- Ca6N3Br2Cl (P-3m1): DFT (r2SCAN) shear modulus of elasticity 41.3 GPa, Young's modulus of elasticity 102 GPa, Poisson's coefficient ν 0.23, calculated density 3.33 g/cc, modulus of hydrostatic compression 61.9 GPa, universal anisotropy 0.19
- ScPtAg2 (I4/mmm): DFT (r2SCAN) shear modulus of elasticity 43.2 GPa, Young's modulus of elasticity 117 GPa, Poisson's coefficient ν 0.35, calculated density 11.1 g/cc, modulus of hydrostatic compression 130 GPa, universal anisotropy 0.68